VAgOF4 (P21/c) was studied in G0W0@r²SCAN (with r²SCAN's spin-orbit coupling added), where its calculated min. direct gap (G0W0, incl. SOC) equals 3.59 eV and its calculated energy difference between the lowest direct and fundamental quasiparticle gaps (G₀W₀ including spin–orbit coupling) equals 0.00 eV.
Within G0W0@r²SCAN (with r²SCAN's spin-orbit coupling added), ordered CdSnAs1.5P0.5 (C2) is found to have a calculated min. direct gap (G0W0, incl. SOC) of 0.35 eV and a calculated energy difference between the lowest direct and fundamental quasiparticle gaps (G₀W₀ including spin–orbit coupling) of 0.00 eV.
Within G0W0@r²SCAN (with r²SCAN's spin-orbit coupling added), ilmenite-type TlSbO3 is found to have a calculated min. direct gap (G0W0, incl. SOC) of 4.34 eV and a calculated energy difference between the lowest direct and fundamental quasiparticle gaps (G₀W₀ including spin–orbit coupling) of 0.27 eV.
Within G0W0@r²SCAN (with r²SCAN's spin-orbit coupling added), ordered CdSiAs1.5P0.5 (C2) is found to have a calculated min. direct gap (G0W0, incl. SOC) of 1.86 eV and a calculated energy difference between the lowest direct and fundamental quasiparticle gaps (G₀W₀ including spin–orbit coupling) of 0.00 eV.
Within G0W0@r²SCAN (with r²SCAN's spin-orbit coupling added), smirnite (Bi2O5Te) is found to have a calculated min. direct gap (G0W0, incl. SOC) of 3.74 eV and a calculated energy difference between the lowest direct and fundamental quasiparticle gaps (G₀W₀ including spin–orbit coupling) of 0.00 eV.
Within G0W0@r²SCAN (with r²SCAN's spin-orbit coupling added), VO(AsO4) (P21/c) is found to have a calculated min. direct gap (G0W0, incl. SOC) of 4.40 eV and a calculated energy difference between the lowest direct and fundamental quasiparticle gaps (G₀W₀ including spin–orbit coupling) of 0.02 eV.
Within G0W0@r²SCAN (with r²SCAN's spin-orbit coupling added), GaCdAgTe3 (C2221) is found to have a calculated min. direct gap (G0W0, incl. SOC) of 1.12 eV and a calculated energy difference between the lowest direct and fundamental quasiparticle gaps (G₀W₀ including spin–orbit coupling) of 0.00 eV.
Within G0W0@r²SCAN (with r²SCAN's spin-orbit coupling added), ordered ZnTe0.8Se0.2 (P3m1) is found to have a calculated min. direct gap (G0W0, incl. SOC) of 1.50 eV and a calculated energy difference between the lowest direct and fundamental quasiparticle gaps (G₀W₀ including spin–orbit coupling) of 0.00 eV.